With DFT (r2SCAN), we obtain for NdCuSb2 (P4/nmm) a states at Fermi level with spin-orbit coupling of 0.32 per eV per atom.
Calculations on La4AlSnO (Cmcm) with DFT (r2SCAN) yield a volume of 29.5 Å³/atom.